Computed values

compound  space group  functional  result
TbCo₂Si₂  I4/mmm, tetragonal  r²SCAN  Tb 5d PDOS at E_F (states/eV/Tb atom) 0.47; Co 3d PDOS at E_F (states/eV/Co atom) 0.59; Si 3p PDOS at E_F (states/eV/Si atom) 0.17
VTcSe₄  Cm, monoclinic  r2SCAN+rVV10  V 3d PDOS at E_F (states/eV/V atom) 0.61; Tc 4d PDOS at E_F (states/eV/Tc atom) 0.43; Se 4p PDOS at E_F (states/eV/Se atom) 0.24
Sr₂Ir₂Al₃  C2/m, monoclinic  r²SCAN  Sr 4d PDOS at E_F (states/eV/Sr atom) 0.44; Ir 5d PDOS at E_F (states/eV/Ir atom) 0.43; Al 3p PDOS at E_F (states/eV/Al atom) 0.46
ScNi₂Al₂  P4/nmm, tetragonal  r²SCAN  Sc 3d PDOS at E_F (states/eV/Sc atom) 0.88; Ni 3d PDOS at E_F (states/eV/Ni atom) 0.37; Al 3p PDOS at E_F (states/eV/Al atom) 0.42
TaCrSi  P-62m, hexagonal  r²SCAN  Ta 5d PDOS at E_F (states/eV/Ta atom) 0.19; Cr 3d PDOS at E_F (states/eV/Cr atom) 1.05; Si 3p PDOS at E_F (states/eV/Si atom) 0.069
AgZnAl2  P2/m  r²SCAN  Ag 4d PDOS at E_F (states/eV/Ag atom) 0.059; Zn 3d PDOS at E_F (states/eV/Zn atom) 0.011; Al 3p PDOS at E_F (states/eV/Al atom) 0.26
YRh₃Si₂  P6/mmm, hexagonal  r²SCAN  Y 4d PDOS at E_F (states/eV/Y atom) 0.27; Rh 4d PDOS at E_F (states/eV/Rh atom) 0.20; Si 3p PDOS at E_F (states/eV/Si atom) 0.20
MgTaNi₁₄  P4/mmm, tetragonal  r²SCAN  Ta 5d PDOS at E_F (states/eV/Ta atom) 0.34; Ni 3d PDOS at E_F (states/eV/Ni atom) 0.94
PdPtSb₄  P2₁/c, monoclinic  r²SCAN  Pd 4d PDOS at E_F (states/eV/Pd atom) 0.079; Pt 5d PDOS at E_F (states/eV/Pt atom) 0.079; Sb 5s PDOS at E_F (states/eV/Sb atom) 0.023; Sb 5p PDOS at E_F (states/eV/Sb atom) 0.21
Pd₄SbTe  Cmc2₁, orthorhombic  r²SCAN  Pd 4d PDOS at E_F (states/eV/Pd atom) 0.24; Sb 5s PDOS at E_F (states/eV/Sb atom) 0.086; Sb 5p PDOS at E_F (states/eV/Sb atom) 0.30; Te 5s PDOS at E_F (states/eV/Te atom) 0.032; Te 5p PDOS at E_F (states/eV/Te atom) 0.54
SrAuZnGe2  I-4m2  r²SCAN  Sr 4d PDOS at E_F (states/eV/Sr atom) 0.24; Au 5d PDOS at E_F (states/eV/Au atom) 0.091; Zn 3d PDOS at E_F (states/eV/Zn atom) 0.009; Ge 4s PDOS at E_F (states/eV/Ge atom) 0.029; Ge 4p PDOS at E_F (states/eV/Ge atom) 0.29
YRh2B2C  I4/mmm  r²SCAN  Y 4d PDOS at E_F (states/eV/Y atom) 0.24; Rh 4d PDOS at E_F (states/eV/Rh atom) 0.53; B 2p PDOS at E_F (states/eV/B atom) 0.14; C 2p PDOS at E_F (states/eV/C atom) 0.28
V₄ZnC₂As  P-6m2, hexagonal  r²SCAN  V 3d PDOS at E_F (states/eV/V atom) 0.90; Zn 3d PDOS at E_F (states/eV/Zn atom) 0.018; C 2p PDOS at E_F (states/eV/C atom) 0.041; As 4s PDOS at E_F (states/eV/As atom) 0.011; As 4p PDOS at E_F (states/eV/As atom) 0.089
Ba₂PtSb₂  C2/m, monoclinic  r2SCAN+rVV10  Ba 5d PDOS at E_F (states/eV/Ba atom) 0.21; Pt 5d PDOS at E_F (states/eV/Pt atom) 0.42; Sb 5s PDOS at E_F (states/eV/Sb atom) 0.014; Sb 5p PDOS at E_F (states/eV/Sb atom) 0.47
Sc₆MgMn₂  Immm, orthorhombic  r²SCAN  Sc 3d PDOS at E_F (states/eV/Sc atom) 0.96; Mn 3d PDOS at E_F (states/eV/Mn atom) 0.52
La₂Ni₄CuGa₃  P-4m2, tetragonal  r²SCAN  La 5d PDOS at E_F (states/eV/La atom) 0.70; La 4f PDOS at E_F (states/eV/La atom) 0.088; Ni 3d PDOS at E_F (states/eV/Ni atom) 0.63; Cu 3d PDOS at E_F (states/eV/Cu atom) 0.12; Ga 4s PDOS at E_F (states/eV/Ga atom) 0.055; Ga 4p PDOS at E_F (states/eV/Ga atom) 0.60
Pd₂Se₃S  C2/m, monoclinic  r2SCAN+rVV10  Pd 4d PDOS at E_F (states/eV/Pd atom) 0.31; Se 4p PDOS at E_F (states/eV/Se atom) 0.37; S 3p PDOS at E_F (states/eV/S atom) 0.38
β-Ag2Te  P21/c  r²SCAN  Ag 4d PDOS at E_F (states/eV/Ag atom) 0.004; Te 5s PDOS at E_F (states/eV/Te atom) 0.00; Te 5p PDOS at E_F (states/eV/Te atom) 0.029
KIrV₂O₈  C2/m, monoclinic  r²SCAN  Ir 5d PDOS at E_F (states/eV/Ir atom) 0.90; V 3d PDOS at E_F (states/eV/V atom) 0.10; O 2p PDOS at E_F (states/eV/O atom) 0.088
HfTa₃Mn₈  P3m1, trigonal  r²SCAN  Hf 5d PDOS at E_F (states/eV/Hf atom) 0.44; Ta 5d PDOS at E_F (states/eV/Ta atom) 0.71; Mn 3d PDOS at E_F (states/eV/Mn atom) 0.56
Ca₂Pd₄InSn₃  P-4m2, tetragonal  r²SCAN  Ca 3d PDOS at E_F (states/eV/Ca atom) 0.44; Pd 4d PDOS at E_F (states/eV/Pd atom) 0.26; In 5s PDOS at E_F (states/eV/In atom) 0.061; In 5p PDOS at E_F (states/eV/In atom) 0.57; Sn 5s PDOS at E_F (states/eV/Sn atom) 0.046; Sn 5p PDOS at E_F (states/eV/Sn atom) 0.61
Sc₁₂Pd₆Bi  Im-3, cubic  r²SCAN  Sc 3d PDOS at E_F (states/eV/Sc atom) 0.57; Pd 4d PDOS at E_F (states/eV/Pd atom) 0.069; Bi 6s PDOS at E_F (states/eV/Bi atom) 0.010; Bi 6p PDOS at E_F (states/eV/Bi atom) 0.13
La₃Cu₂Zn₃  Cmcm, orthorhombic  r²SCAN  La 5d PDOS at E_F (states/eV/La atom) 1.12; La 4f PDOS at E_F (states/eV/La atom) 0.14; Cu 3d PDOS at E_F (states/eV/Cu atom) 0.089; Zn 3d PDOS at E_F (states/eV/Zn atom) 0.011
Ca3Mg3In2  P-62m  r²SCAN  Ca 3d PDOS at E_F (states/eV/Ca atom) 0.48; In 5s PDOS at E_F (states/eV/In atom) 0.031; In 5p PDOS at E_F (states/eV/In atom) 0.65
Zr₃FeAu  Fmmm, orthorhombic  r²SCAN  Zr 4d PDOS at E_F (states/eV/Zr atom) 1.02; Fe 3d PDOS at E_F (states/eV/Fe atom) 0.53; Au 5d PDOS at E_F (states/eV/Au atom) 0.13
Y₂Mo₃Si₄  P2₁/c, monoclinic  r²SCAN  Y 4d PDOS at E_F (states/eV/Y atom) 0.21; Mo 4d PDOS at E_F (states/eV/Mo atom) 0.68; Si 3p PDOS at E_F (states/eV/Si atom) 0.073
Sc₄Ir₃In  P4/mmm, tetragonal  r²SCAN  Sc 3d PDOS at E_F (states/eV/Sc atom) 0.34; Ir 5d PDOS at E_F (states/eV/Ir atom) 0.47; In 5s PDOS at E_F (states/eV/In atom) 0.059; In 5p PDOS at E_F (states/eV/In atom) 0.24
scandium disilicide  I4₁/amd, tetragonal  r²SCAN  Sc 3d PDOS at E_F (states/eV/Sc atom) 0.59; Si 3p PDOS at E_F (states/eV/Si atom) 0.26
Hf₄SnGe  P4/mcc, tetragonal  r²SCAN  Hf 5d PDOS at E_F (states/eV/Hf atom) 0.46; Sn 5s PDOS at E_F (states/eV/Sn atom) 0.011; Sn 5p PDOS at E_F (states/eV/Sn atom) 0.088; Ge 4s PDOS at E_F (states/eV/Ge atom) 0.006; Ge 4p PDOS at E_F (states/eV/Ge atom) 0.076
Y2Rh3PtIn2  P3m1  r²SCAN  Y 4d PDOS at E_F (states/eV/Y atom) 0.51; Rh 4d PDOS at E_F (states/eV/Rh atom) 0.48; Pt 5d PDOS at E_F (states/eV/Pt atom) 0.17; In 5s PDOS at E_F (states/eV/In atom) 0.056; In 5p PDOS at E_F (states/eV/In atom) 0.40
ZrNi₂Sn₂  P4/nmm, tetragonal  r²SCAN  Zr 4d PDOS at E_F (states/eV/Zr atom) 0.77; Ni 3d PDOS at E_F (states/eV/Ni atom) 0.37; Sn 5s PDOS at E_F (states/eV/Sn atom) 0.018; Sn 5p PDOS at E_F (states/eV/Sn atom) 0.19
Y3Rh2Ge2  Pbcm  r²SCAN  Y 4d PDOS at E_F (states/eV/Y atom) 0.69; Rh 4d PDOS at E_F (states/eV/Rh atom) 0.42; Ge 4s PDOS at E_F (states/eV/Ge atom) 0.020; Ge 4p PDOS at E_F (states/eV/Ge atom) 0.32